Q: What does r²SCAN give for TiNbB2 [#38]?
A: The electrical resistivity due to phonon scattering at 300 K in the direction of highest conductivity, calculated with r²SCAN is 7.37 μΩ cm, the maximum-to-minimum directional resistivity ratio from the r²SCAN functional is 3.3, the phonon contribution to the resistivity at 77 K (Ziman formula, r2SCAN meta-GGA) is 0.68 μΩ cm, the phonon-limited TCR at 300 K is 0.48 % per K, the Drude momentum relaxation time at T = 300 K calculated with r²SCAN is 15.9 fs and the Drude plasma frequency calculated with r2SCAN is 4.77 eV.

Task: estimate the r²SCAN result for ScMgRhPt [#131].
Answer: electrical resistivity due to phonon scattering at 300 K in the direction of highest conductivity, calculated with r²SCAN 5.47 μΩ cm

Task: estimate the r²SCAN result for LiCuSb [#216].
Answer: electrical resistivity due to phonon scattering at 300 K in the direction of highest conductivity, calculated with r²SCAN 8.20 μΩ cm, maximum-to-minimum directional resistivity ratio from the r²SCAN functional 1, phonon contribution to the resistivity at 77 K (Ziman formula, r2SCAN meta-GGA) 1.28 μΩ cm, r2SCAN phonon-limited TCR at 300 K 0.367 % per K, Drude momentum relaxation time at T = 300 K calculated with r²SCAN 13.4 fs and Drude plasma frequency calculated with r2SCAN 6.68 eV

Task: estimate the r²SCAN result for La4As3Te [#65].
Answer: electrical resistivity due to phonon scattering at 300 K in the direction of highest conductivity, calculated with r²SCAN 24.48 μΩ cm, maximum-to-minimum directional resistivity ratio from the r²SCAN functional 1.14, phonon contribution to the resistivity at 77 K (Ziman formula, r2SCAN meta-GGA) 4.43 μΩ cm, r2SCAN phonon-limited TCR at 300 K 0.35 % per K, Drude momentum relaxation time at T = 300 K calculated with r²SCAN 18.7 fs and Drude plasma frequency calculated with r2SCAN 3.18 eV

Task: estimate the r²SCAN result for LiHo2Ni2B6 [#65].
Answer: electrical resistivity due to phonon scattering at 300 K in the direction of highest conductivity, calculated with r²SCAN 21.57 μΩ cm, maximum-to-minimum directional resistivity ratio from the r²SCAN functional 1.73, phonon contribution to the resistivity at 77 K (Ziman formula, r2SCAN meta-GGA) 2.37 μΩ cm, phonon-limited TCR at 300 K 0.472 % per K, Drude momentum relaxation time at T = 300 K calculated with r²SCAN 17.0 fs and Drude plasma frequency calculated with r2SCAN 3.24 eV

Task: estimate the r²SCAN result for MgNiAl2 [Cmcm].
Answer: electrical resistivity due to phonon scattering at 300 K in the direction of highest conductivity, calculated with r²SCAN 6.47 μΩ cm, maximum-to-minimum directional resistivity ratio from the r²SCAN functional 2.35, phonon contribution to the resistivity at 77 K (Ziman formula, r2SCAN meta-GGA) 0.88 μΩ cm, r2SCAN phonon-limited TCR at 300 K 0.392 % per K, Drude momentum relaxation time at T = 300 K calculated with r²SCAN 17.0 fs and Drude plasma frequency calculated with r2SCAN 5.91 eV

Q: What does r²SCAN give for Sc3PbC [#221]?
A: The electrical resistivity due to phonon scattering at 300 K in the direction of highest conductivity, calculated with r²SCAN is 25.82 μΩ cm, the maximum-to-minimum directional resistivity ratio from the r²SCAN functional is 1, the phonon contribution to the resistivity at 77 K (Ziman formula, r2SCAN meta-GGA) is 2.37 μΩ cm, the r2SCAN phonon-limited TCR at 300 K is 0.41 % per K, the Drude momentum relaxation time at T = 300 K calculated with r²SCAN is 22.0 fs and the Drude plasma frequency calculated with r2SCAN is 2.94 eV.

Q: What does r²SCAN give for La4PSe3 [#139]?
A: The electrical resistivity due to phonon scattering at 300 K in the direction of highest conductivity, calculated with r²SCAN is 18.36 μΩ cm.

Q: What does r²SCAN give for Mg2RhPt [#225]?
A: The electrical resistivity due to phonon scattering at 300 K in the direction of highest conductivity, calculated with r²SCAN is 3.65 μΩ cm, the maximum-to-minimum directional resistivity ratio from the r²SCAN functional is 1, the phonon contribution to the resistivity at 77 K (Ziman formula, r2SCAN meta-GGA) is 0.63 μΩ cm, the r2SCAN phonon-limited TCR at 300 K is 0.361 % per K, the Drude momentum relaxation time at T = 300 K calculated with r²SCAN is 33.5 fs and the Drude plasma frequency calculated with r2SCAN is 6.33 eV.

Task: estimate the r²SCAN result for Zr5Sn3O [#193].
Answer: electrical resistivity due to phonon scattering at 300 K in the direction of highest conductivity, calculated with r²SCAN 38.65 μΩ cm, maximum-to-minimum directional resistivity ratio from the r²SCAN functional 3.97, phonon contribution to the resistivity at 77 K (Ziman formula, r2SCAN meta-GGA) 11.74 μΩ cm, r2SCAN phonon-limited TCR at 300 K 0.366 % per K, Drude momentum relaxation time at T = 300 K calculated with r²SCAN 7.9 fs and Drude plasma frequency calculated with r2SCAN 2.84 eV

Q: What does r²SCAN give for Li2MgCd [#225]?
A: The electrical resistivity due to phonon scattering at 300 K in the direction of highest conductivity, calculated with r²SCAN is 8.09 μΩ cm, the maximum-to-minimum directional resistivity ratio from the r²SCAN functional is 1, the phonon contribution to the resistivity at 77 K (Ziman formula, r2SCAN meta-GGA) is 1.33 μΩ cm, the r2SCAN phonon-limited TCR at 300 K is 0.37 % per K, the Drude momentum relaxation time at T = 300 K calculated with r²SCAN is 11.0 fs and the Drude plasma frequency calculated with r2SCAN is 7.42 eV.

Task: estimate the r²SCAN result for CaNiGeH [#129].
Answer: electrical resistivity due to phonon scattering at 300 K in the direction of highest conductivity, calculated with r²SCAN 18.53 μΩ cm, maximum-to-minimum directional resistivity ratio from the r²SCAN functional 9.41, phonon contribution to the resistivity at 77 K (Ziman formula, r2SCAN meta-GGA) 4.94 μΩ cm, phonon-limited TCR at 300 K 0.359 % per K, Drude momentum relaxation time at T = 300 K calculated with r²SCAN 9.8 fs and Drude plasma frequency calculated with r2SCAN 4.34 eV

Task: estimate the r²SCAN result for RaNbO3 [#221].
Answer: electrical resistivity due to phonon scattering at 300 K in the direction of highest conductivity, calculated with r²SCAN 11.86 μΩ cm, maximum-to-minimum directional resistivity ratio from the r²SCAN functional 1, phonon contribution to the resistivity at 77 K (Ziman formula, r2SCAN meta-GGA) 0.59 μΩ cm, r2SCAN phonon-limited TCR at 300 K 0.49 % per K, Drude momentum relaxation time at T = 300 K calculated with r²SCAN 19.9 fs and Drude plasma frequency calculated with r2SCAN 4.55 eV

Q: What does r²SCAN give for LiMgAg2 [#225]?
A: The electrical resistivity due to phonon scattering at 300 K in the direction of highest conductivity, calculated with r²SCAN is 6.00 μΩ cm, the maximum-to-minimum directional resistivity ratio from the r²SCAN functional is 1, the phonon contribution to the electrical resistivity at 77 K (Ziman formula) is 1.17 μΩ cm, the r2SCAN phonon-limited TCR at 300 K is 0.357 % per K, the Drude momentum relaxation time at T = 300 K calculated with r²SCAN is 11.9 fs and the Drude plasma frequency calculated with r2SCAN is 8.30 eV.

Task: estimate the r²SCAN result for TcOsAl2 [P4/nmm].
Answer: electrical resistivity due to phonon scattering at 300 K in the direction of highest conductivity, calculated with r²SCAN 21.02 μΩ cm, maximum-to-minimum directional resistivity ratio from the r²SCAN functional 5.23, phonon contribution to the resistivity at 77 K (Ziman formula, r2SCAN meta-GGA) 3.93 μΩ cm, r2SCAN phonon-limited TCR at 300 K 0.376 % per K, Drude momentum relaxation time at T = 300 K calculated with r²SCAN 13.6 fs and Drude plasma frequency calculated with r2SCAN 3.53 eV

Q: What does r²SCAN give for L21 Ru2TiAl?
A: The electrical resistivity due to phonon scattering at 300 K in the direction of highest conductivity, calculated with r²SCAN is 23.12 μΩ cm, the maximum-to-minimum directional resistivity ratio from the r²SCAN functional is 1, the phonon contribution to the resistivity at 77 K (Ziman formula, r2SCAN meta-GGA) is 2.65 μΩ cm, the r2SCAN phonon-limited TCR at 300 K is 0.38 % per K, the Drude momentum relaxation time at T = 300 K calculated with r²SCAN is 8.9 fs and the Drude plasma frequency calculated with r2SCAN is 4.87 eV.

Q: What does r²SCAN give for AlB2-type BaGa2 [#191]?
A: The electrical resistivity due to phonon scattering at 300 K in the direction of highest conductivity, calculated with r²SCAN is 64.76 μΩ cm, the maximum-to-minimum directional resistivity ratio from the r²SCAN functional is 3.33, the phonon contribution to the resistivity at 77 K (Ziman formula, r2SCAN meta-GGA) is 16.70 μΩ cm, the r2SCAN phonon-limited TCR at 300 K is 0.35 % per K, the Drude momentum relaxation time at T = 300 K calculated with r²SCAN is 6.8 fs and the Drude plasma frequency calculated with r2SCAN is 2.92 eV.

Task: estimate the r²SCAN result for Sr2As [#166].
Answer: electrical resistivity due to phonon scattering at 300 K in the direction of highest conductivity, calculated with r²SCAN 43.58 μΩ cm, maximum-to-minimum directional resistivity ratio from the r²SCAN functional 5.79, phonon contribution to the resistivity at 77 K (Ziman formula, r2SCAN meta-GGA) 13.21 μΩ cm, r2SCAN phonon-limited TCR at 300 K 0.342 % per K, Drude momentum relaxation time at T = 300 K calculated with r²SCAN 19.6 fs and Drude plasma frequency calculated with r2SCAN 2.04 eV

Q: What does r²SCAN give for Li2MgAu3 [#123]?
A: The electrical resistivity due to phonon scattering at 300 K in the direction of highest conductivity, calculated with r²SCAN is 6.87 μΩ cm, the maximum-to-minimum directional resistivity ratio from the r²SCAN functional is 1.14, the phonon contribution to the resistivity at 77 K (Ziman formula, r2SCAN meta-GGA) is 1.60 μΩ cm, the r2SCAN phonon-limited TCR at 300 K is 0.35 % per K, the Drude transport lifetime τtr at T = 300 K is 10.0 fs and the Drude plasma frequency calculated with r2SCAN is 8.11 eV.

Q: What does r²SCAN give for CsRb2 [#194]?
A: The electrical resistivity due to phonon scattering at 300 K in the direction of highest conductivity, calculated with r²SCAN is 7.49 μΩ cm, the maximum-to-minimum directional resistivity ratio from the r²SCAN functional is 1.32, the phonon contribution to the resistivity at 77 K (Ziman formula, r2SCAN meta-GGA) is 2.04 μΩ cm, the r2SCAN phonon-limited TCR at 300 K is 0.33 % per K, the Drude momentum relaxation time at T = 300 K calculated with r²SCAN is 51.5 fs and the Drude plasma frequency calculated with r2SCAN is 3.42 eV.

Task: estimate the r²SCAN result for rock-salt LaS [Fm-3m].
Answer: electrical resistivity due to phonon scattering at 300 K in the direction of highest conductivity, calculated with r²SCAN 17.19 μΩ cm, maximum-to-minimum directional resistivity ratio from the r²SCAN functional 1, phonon contribution to the resistivity at 77 K (Ziman formula, r2SCAN meta-GGA) 3.02 μΩ cm, r2SCAN phonon-limited TCR at 300 K 0.36 % per K, Drude momentum relaxation time at T = 300 K calculated with r²SCAN 8.4 fs and Drude plasma frequency calculated with r2SCAN 5.82 eV

Q: What does r²SCAN give for KSrPd3Au [R3m]?
A: The electrical resistivity due to phonon scattering at 300 K in the direction of highest conductivity, calculated with r²SCAN is 22.38 μΩ cm, the maximum-to-minimum directional resistivity ratio from the r²SCAN functional is 1.38, the phonon contribution to the resistivity at 77 K (Ziman formula, r2SCAN meta-GGA) is 5.61 μΩ cm, the r2SCAN phonon-limited TCR at 300 K is 0.345 % per K, the Drude momentum relaxation time at T = 300 K calculated with r²SCAN is 24.8 fs and the Drude plasma frequency calculated with r2SCAN is 2.69 eV.

Task: estimate the r²SCAN result for LiPdCdIn [F-43m].
Answer: electrical resistivity due to phonon scattering at 300 K in the direction of highest conductivity, calculated with r²SCAN 5.97 μΩ cm, maximum-to-minimum directional resistivity ratio from the r²SCAN functional 1, phonon contribution to the resistivity at 77 K (Ziman formula, r2SCAN meta-GGA) 1.16 μΩ cm, r2SCAN phonon-limited TCR at 300 K 0.354 % per K, Drude momentum relaxation time at T = 300 K calculated with r²SCAN 13.0 fs and Drude plasma frequency calculated with r2SCAN 7.96 eV

Task: estimate the r²SCAN result for Ca2Pd2Au [#71].
Answer: electrical resistivity due to phonon scattering at 300 K in the direction of highest conductivity, calculated with r²SCAN 7.31 μΩ cm, maximum-to-minimum directional resistivity ratio from the r²SCAN functional 2.21, phonon contribution to the resistivity at 77 K (Ziman formula, r2SCAN meta-GGA) 2.09 μΩ cm, r2SCAN phonon-limited TCR at 300 K 0.344 % per K, Drude momentum relaxation time at T = 300 K calculated with r²SCAN 22.9 fs and Drude plasma frequency calculated with r2SCAN 4.66 eV

Task: estimate the r²SCAN result for ScNbB4 [P6/mmm].
Answer: electrical resistivity due to phonon scattering at 300 K in the direction of highest conductivity, calculated with r²SCAN 7.08 μΩ cm, maximum-to-minimum directional resistivity ratio from the r²SCAN functional 1.74, phonon contribution to the electrical resistivity at 77 K (Ziman formula) 0.37 μΩ cm, r2SCAN phonon-limited TCR at 300 K 0.53 % per K, Drude momentum relaxation time at T = 300 K calculated with r²SCAN 30.2 fs and Drude plasma frequency calculated with r2SCAN 4.43 eV

Q: What does r²SCAN give for MgRhTe [#216]?
A: The electrical resistivity due to phonon scattering at 300 K in the direction of highest conductivity, calculated with r²SCAN is 21.32 μΩ cm, the maximum-to-minimum directional resistivity ratio from the r²SCAN functional is 1, the phonon contribution to the resistivity at 77 K (Ziman formula, r2SCAN meta-GGA) is 3.98 μΩ cm, the r2SCAN phonon-limited TCR at 300 K is 0.351 % per K, the Drude momentum relaxation time at T = 300 K calculated with r²SCAN is 8.8 fs and the Drude plasma frequency calculated with r2SCAN is 5.11 eV.

Q: What does r²SCAN give for Ba2PtIrN2 [#123]?
A: The electrical resistivity due to phonon scattering at 300 K in the direction of highest conductivity, calculated with r²SCAN is 1.50 μΩ cm, the maximum-to-minimum directional resistivity ratio from the r²SCAN functional is 19.26, the phonon contribution to the resistivity at 77 K (Ziman formula, r2SCAN meta-GGA) is 0.67 μΩ cm, the r2SCAN phonon-limited TCR at 300 K is 0.418 % per K, the Drude momentum relaxation time at T = 300 K calculated with r²SCAN is 44.1 fs and the Drude plasma frequency calculated with r2SCAN is 5.21 eV.

Task: estimate the r²SCAN result for MgBeSi [#129].
Answer: electrical resistivity due to phonon scattering at 300 K in the direction of highest conductivity, calculated with r²SCAN 32.46 μΩ cm, maximum-to-minimum directional resistivity ratio from the r²SCAN functional 1.61, phonon contribution to the resistivity at 77 K (Ziman formula, r2SCAN meta-GGA) 4.14 μΩ cm, phonon-limited TCR at 300 K 0.40 % per K, Drude momentum relaxation time at T = 300 K calculated with r²SCAN 10.2 fs and Drude plasma frequency calculated with r2SCAN 3.59 eV

Task: estimate the r²SCAN result for Zr2CSe MAX phase.
Answer: electrical resistivity due to phonon scattering at 300 K in the direction of highest conductivity, calculated with r²SCAN 15.24 μΩ cm, maximum-to-minimum directional resistivity ratio from the r²SCAN functional 1.96, phonon contribution to the resistivity at 77 K (Ziman formula, r2SCAN meta-GGA) 1.66 μΩ cm, r2SCAN phonon-limited TCR at 300 K 0.429 % per K, Drude momentum relaxation time at T = 300 K calculated with r²SCAN 30.6 fs and Drude plasma frequency calculated with r2SCAN 2.96 eV

Task: estimate the r²SCAN result for Zr3SiN [#63].
Answer: electrical resistivity due to phonon scattering at 300 K in the direction of highest conductivity, calculated with r²SCAN 18.23 μΩ cm

Task: estimate the r²SCAN result for TiBeC [#194].
Answer: electrical resistivity due to phonon scattering at 300 K in the direction of highest conductivity, calculated with r²SCAN 9.68 μΩ cm, maximum-to-minimum directional resistivity ratio from the r²SCAN functional 1.22, phonon contribution to the resistivity at 77 K (Ziman formula, r2SCAN meta-GGA) 0.39 μΩ cm, r2SCAN phonon-limited TCR at 300 K 0.49 % per K, Drude transport lifetime τtr at T = 300 K 34.9 fs and Drude plasma frequency calculated with r2SCAN 3.69 eV

Q: What does r²SCAN give for Ti2AlC MAX phase [P63/mmc]?
A: The electrical resistivity due to phonon scattering at 300 K in the direction of highest conductivity, calculated with r²SCAN is 8.45 μΩ cm, the maximum-to-minimum directional resistivity ratio from the r²SCAN functional is 3.92, the phonon contribution to the resistivity at 77 K (Ziman formula, r2SCAN meta-GGA) is 0.66 μΩ cm, the r2SCAN phonon-limited TCR at 300 K is 0.45 % per K, the Drude momentum relaxation time at T = 300 K calculated with r²SCAN is 27.8 fs and the Drude plasma frequency calculated with r2SCAN is 3.95 eV.